Within r²SCAN, a V_N-Si_Ga pair in wurtzite gallium nitride (remark: Si_Ga–v_N(+4) may not be converged) is found to have a metastable (+3/+4) thermodynamic transition level above the valence band edge of -0.11 eV.
The (110) facet of cubic Laves phase HfCo2 (top layer HfCo, then Co and, on the other side, top layer Co, then HfCo) was studied in r²SCAN, where its avg. surface energy γs equals 2.63 J/m2 and its azimuthally averaged mean surface stress (tensile > 0) equals 1.6 N/m.